With HSE06 with spin–orbit coupling, we obtain for the InP/Zn0.4375Mg0.5625Se interface, coherently strained to (110)-oriented InP (remark: this method failed a lab check: barrier for electrons) a conduction band offset of the second layer with respect to the first layer of 0.470 eV.
With r²SCAN+rVV10 with HSE06 band edges, we obtain for I4/mmm Ca4Bi2O(001) on I41/amd LuVO4(110) a valence band offset of the film with respect to the substrate of 4.59 eV and a conduction band offset of the film with respect to the substrate of 1.10 eV.
Calculations on the interface between a-Sr0.6Ta0.4O1.6 and Si with r2SCAN meta-GGA (remark: a learned potential made the glass; this method failed its lab check) yield a volumetric mass density of the gate dielectric of 5.596 g/cm^3 and a gate dielectric optical permittivity ε_opt of 3.178.
With r²SCAN+rVV10, we obtain for R-3m Sr2NBr(0001) on F-43m BAs(111)B a work of interfacial separation of 0.22 J/m^2 and a shortest interatomic distance across the interface of 3.06 Å.